With AM05, we obtain for BaNiF6 (R-3m) (+4.5% biaxial strain in the (0001) plane) (remark: doubtful) an electron effective mass m* of 2.48 m_0.
With LDA, we obtain for IrKTe₂ (#166) an electron effective mass m* of 0.22 m_0.
With HLE16, we obtain for Al₄GaPSb₄ (#160) an electron effective mass m* of 0.11 m_0.
With HSE06, we obtain for MoLi₂K₂O₄ (#12) (remark: doubtful) an electron effective mass m* of 3.81 m_0.
Calculations on CuSrTeF (#129) with HSEsol yield an electron effective mass m* of 0.32 m_0.
With PBEsol, we obtain for Ge3AsO4F3 (R3) (at 4 GPa) an electron effective mass m* of 0.84 m_0.
With r2SCAN+D3(BJ), we obtain for Ga₇InSe₇S (#156) an electron effective mass m* of 0.16 m_0.
With r²SCAN, we obtain for Sr2AlNbO6 (Fm-3m) (+2.25% biaxial strain in the (111) plane, other dimensions held) (remark: doubtful: the result may have an error that comes from the set-up or the analysis) an electron effective mass m* of 1.02 m_0.